According to DFT-PBEsol, In₆AsSb₅ in Cm, No. 8 (fixed Ga₆AsSb₅ cell) has a mean distance to the nearest neighbour of 2.960 Å and a mean distance from the In site to its 4 nearest neighbours of 2.996 Å.

According to DFT-r2SCAN, Hf₈C₅ in R3̄m, No. 166 (biaxially strained by +2% in the (0001) plane) has a strain normal to the (0001) plane of -1.065 %.